First-principles data

Q: What does RPBE//rev-vdW-DF2 give for the reaction Ru(Me-amd)2(CO)2* → Ru(CH3NC(CH3)NCH2)(Me-amd)(CO)2* + H* on Al/Ru-terminated RuAl(110) (Me-amd: N,N'-dimethylacetamidinate) (remark: this method puts whole depositions too far uphill)?
A: The surface reaction energy ΔE, each adsorbate in its own cell is -0.89 eV.

Task: estimate the optB88-vdW//rev-vdW-DF2 result for the reaction RuO(cymene)* → Ru(cymene)* + O* on Ru(10-15) precovered with 8.9 O per nm² (1.69 nm² cell, cymene: p-cymene) (remark: this method puts whole depositions too far uphill; the layer rearranges into a higher form than its reference, and a lower one may exist; the layer rearranges into a lower form than its reference; the layer has a lower arrangement that the search missed; the search may have missed a lower arrangement of the layer).
Answer: surface reaction energy ΔE, each adsorbate in its own cell -0.84 eV

Q: What does HSE06-D3(BJ)//r2SCAN+rVV10 give for the reaction O-H* + O-Hf(OtBu)3* → (O)2Hf(OtBu)2* + tBuOH (later ligand exchange; following O-H* + Hf(OtBu)4 → O-Hf(OtBu)3* + tBuOH; the grafted Hf is bonded to two O of the surface) on monoclinic HfO2(-111) ALD starting surface with 2.3 terminal hydroxyls and 2.3 bridging hydroxyls (OH) per nm² (surface cell area 1.31 nm²) (remark: not checked against measurements; may be largely strain; other bonds change too)?
A: The net reaction energy to the desorbed, separated products is 2.19 eV and the E_des (product) is 0.93 eV.

Task: estimate the rev-vdW-DF2//r2SCAN+rVV10 result for the reaction Sn-O-H* + InMe3 → Sn-O-InMe2* + CH4 (next cycle's ligand exchange; following O-H* + SnCl4 → O-SnCl3* + HCl and then O-SnCl3* + H2O → O-SnCl2(OH)* + HCl and then O-SnCl2(OH)* + H2O → O-SnCl(OH)2* + HCl and then O-SnCl(OH)2* + H2O → O-Sn(OH)3* + HCl; the grafted Sn is bonded to one O and one OH of the surface) on (101)-oriented alpha-cristobalite SiO2 with a silanol number of 4.9 OH/nm2 (all single silanols) (1.63 nm² surface cell) (remark: not checked against measurements; other bonds change too; the starting surface has a lower form).
Answer: reaction energy with reactants and products at infinite separation -1.70 eV, reaction energy ΔE from non-interacting reactants to adsorbed products, desorption not included -1.79 eV and energy cost of releasing the product molecule from the surface into the gas phase 0.09 eV

Task: estimate the optB88-vdW//rev-vdW-DF2 result for dissociation of adsorbed SiH2Cl2 into adsorbed SiH2Cl and adsorbed Cl on Si-terminated MnP-type RhSi(011) (axes b < a < c) precovered with 12.6 Si atoms/nm² (1.58 nm² surface supercell) (remark: not checked against measurements; the surface itself rearranges; the search may have missed a lower arrangement of the layer).
Answer: surface reaction energy ΔE, each adsorbate in its own cell -0.84 eV

Q: What does r2SCAN+rVV10//rev-vdW-DF2 give for dissociation of adsorbed cyclo[C(O)CHCHCHCHCH] into cyclo[CCHCHCHCHCH]* and O* on Rh(100) (remark: not checked against measurements)?
A: The surface reaction energy ΔE, each adsorbate in its own cell is 0.64 eV.

Task: estimate the HSE06-D3(BJ)//r2SCAN+rVV10 result for the reaction H2O(g) + H* → OH* + H2(g) (exchange with a surface group; the molecule's H atom bonds to the surface group's H atom, and the rest of the molecule stays on the surface) at a surface Ga atom on otherwise clean GaN(10-10) (1.32 nm² cell) (remark: not checked against measurements).
Answer: energy of the separated products relative to the separated reactants -0.46 eV

Q: What does RPBE//rev-vdW-DF2 give for the reaction CH3OH* + I* → CH3O* + HI* on Mo(321) precovered with 5.4 I per nm² (1.11 nm² surface supercell) (remark: not checked against measurements)?
A: The surface reaction energy ΔE, each adsorbate in its own cell is -0.14 eV.

Q: What does HSE06-D3(BJ)//r2SCAN+rVV10 give for the etch step *GaF + HF(g) → *GaF-F + H (on 1 O), where F is shared with Ga (HF splitting its H-F bond; once the site has reacted with 1 HF) on bare β-Ga2O3(010) (1.37 nm² cell) (remark: not checked against measurements; a surface atom is also pulled from its site; the surface is metastable, as it has a lower form)?
A: The ΔE (separated reactants → product) is -1.10 eV.

Task: estimate the rev-vdW-DF2//r2SCAN+rVV10 result for the etch step *Sn + *OH + HCl(g) → *Sn-Cl + H2O(g) (HCl turning OH into H2O; once the site has reacted with 1 HCl) on pristine (110) facet of rutile-phase SnO2 (1.29 nm² supercell) (remark: not checked against measurements; sensitive to the slab's thickness).
Answer: ΔE_rxn with reactants and products at infinite separation 1.05 eV, reaction energy from separated reactants to separated products at the most favorable site found 0.12 eV and adsorbed product complex energy with respect to the isolated reactants -0.96 eV

Q: What does RPBE//r2SCAN+rVV10 give for the reaction C2H2(g) → C2H2* (addition to dangling bonds; one C atom bonds to each site) at two neighbouring rebonded atoms at a step's foot (bare Si and bare Si) on clean Si(001)-(2×1) terraces separated by rebonded SB steps (surface cell area 4.73 nm²) (remark: not checked against measurements; a structure isn't fully relaxed; its electronic state is in doubt; the steps were kept buckled, though a level form with spins is lower in some methods)?
A: The reaction energy ΔE, separated reactants → product is -2.55 eV.

Task: estimate the r2SCAN+rVV10 result for the reaction O-AlMe(OiPr)* + O3 → O-AlMe(OCMe2-OOOH)* (oxidant's insertion; following O-H* + AlMe2(OiPr) → O-AlMe(OiPr)* + CH4; the grafted Al is bonded to one O and one OH of the surface) on (0001)-oriented α-Al2O3 with a hydroxylated surface, 15.3 bridge-bonded OH per nm² (surface cell area 1.37 nm²) (remark: not checked against measurements).
Answer: reaction energy ΔE, separated reactants → product -2.60 eV and best-site reaction energy, separated reactants to product (best of the sites found) -2.74 eV

Task: estimate the optB88-vdW//rev-vdW-DF2 result for the reaction Al(Me-amd)* → Al* + Me-amd* on Al-terminated NiAl(100) (Me-amd: N,N'-dimethylacetamidinate) (remark: this method puts whole depositions too far uphill).
Answer: surface reaction energy ΔE, each adsorbate in its own cell -0.45 eV

Task: estimate the optB88-vdW//rev-vdW-DF2 result for the reaction HCl* → Cl* + H* on Ni-terminated δ-Ni2Si(100) (axes b < a < c) precovered with 3.8 SiCl per nm² (1.05 nm² surface supercell) (remark: not checked against measurements).
Answer: surface reaction energy ΔE, each adsorbate in its own cell -0.63 eV

Task: estimate the r2SCAN+rVV10//rev-vdW-DF2 result for Al(CH3CH(CH2)CH3)2(EtCp)* → Al(CH3CH(CH2)CH3)2* + EtCp* on the Al-terminated (10-11) surface of Ni2Al3 (remark: this method puts whole depositions too far uphill; an adsorbate's ring lies on the surface, and has nearly left its metal).
Answer: surface reaction energy ΔE, each adsorbate in its own cell -0.69 eV

Q: What does rev-vdW-DF2 on r2SCAN+rVV10 geometries give for the reaction Si-N + H2 → Si-H + H-N of one molecule with one Si-N bond in hydrogenated amorphous silicon carbonitride (SiCN:H) with 21% H (modelled as Si46N32C26H28) (at one 1.84 Å bond picked for a low product, with the attacked Si bonded to 1 N and 3 C, and the leaving N to 3 Si at angles of 84° and 132° to the bond) (remark: the same calculation in r2SCAN+rVV10 missed its lab check on reaction energies; the glass is a bond-switching model; this glass's gap and easiest reactions may be those of defects)?
A: The reaction energy relative to the gas-phase molecule and the pristine glass (negative = exothermic) is -0.73 eV.

Q: What does optB88-vdW//rev-vdW-DF2 give for CH3C(C)NCCHN* → CH3C(C)NC* + HCN* on the (110) face of CoAl, Al/Co-terminated, with 3.3 AlCl nm⁻² preadsorbed (0.91 nm² surface supercell) (remark: not checked against measurements)?
A: The surface reaction energy ΔE, each adsorbate in its own cell is -0.71 eV.

Q: What does r2SCAN+rVV10 give for the ligand transfer F* + SiCl3(CH3) → Cl* + SiFCl2(CH3), which hands Cl to a top In atom (originally bonded to 3 O and 3 F) on fluorinated bixbyite In2O3(111), with 3.4 F per nm² (1.78 nm² cell) (remark: not checked against measurements)?
A: The ΔE (separated reactants → separated products) is -0.91 eV, the final-state energy before desorption, relative to the separated reactants is -1.56 eV and the reaction energy of the product desorption step is 0.65 eV.

Q: What does RPBE//r2SCAN+rVV10 give for the etch step (*N)3SiF + HF(g) + HF(g) → (*N)2SiF2 + *NH + HF(g) (HF breaking the Si-N back bond, with a second HF as the proton's relay) on amorphous Si3N4 with 4.3 NH2 and 4.3 NH per nm² (at the Si that starts bonded to F at 1.61, N at 1.74, N at 1.74 and N at 1.75 Å, whose 1.74 Å bond breaks, 1.16 nm² cell) (remark: not checked against measurements; its edge-sharing tetrahedra may be unusually reactive; one patch of a glass that a learned potential made; one site of one small amorphous model; the surface is metastable, as it has a lower form)?
A: The ΔE_rxn with reactants and products at infinite separation is -0.60 eV, the adsorbed product complex energy with respect to the isolated reactants is -0.72 eV and the energy required to desorb the volatile reaction product is 0.12 eV.

Task: estimate the rev-vdW-DF2//r2SCAN+rVV10 result for the reaction SiH2Cl2 → SiH2Cl* + Cl* (dissociative adsorption) on bare Ta(110) (1.23 nm² cell) (remark: not checked against measurements).
Answer: best-site reaction energy, separated reactants to product (best of the sites found) -3.56 eV

Q: What does r2SCAN+rVV10//rev-vdW-DF2 give for the C2H4* → CH2CH* + H* step on a η2-CuAl(001) slab with Al/Cu termination, Miller indices referred to axes b < c < a (remark: not checked against measurements)?
A: The surface reaction energy ΔE, each adsorbate in its own cell is 1.00 eV.

Q: What does r2SCAN+rVV10 give for the reaction Si-F + H2S → Si-SH + HF of one molecule with one Si-F bond in 7 at.% F-doped silica glass (SiOF) modeled as Si36F8O68 (at one 1.58 Å bond picked for a low transition state and for a low product, with the attacked Si bonded to 1 F and 3 O, and the leaving F to 1 Si) (remark: this method missed its lab check on reaction energies; the glass is a bond-switching model)?
A: The energy change on reaction (starting from the free gas and the empty glass, by-product lost to the gas phase, negative if energetically favoured) is 0.79 eV.

Task: estimate the RPBE//rev-vdW-DF2 result for the reaction (MeCp)* → cyclo[C(CH2)CHCHCHCH]* + H* on Ir(100) (remark: not checked against measurements).
Answer: surface reaction energy ΔE, each adsorbate in its own cell -0.30 eV

Q: What does r2SCAN+rVV10//rev-vdW-DF2 give for the reaction Cu(P(CH3)3)(Cp)* → Cu(P(CH3)3)* + (Cp)* on Cu(111) (remark: this method puts whole depositions too far uphill)?
A: The surface reaction energy ΔE, each adsorbate in its own cell is -0.29 eV.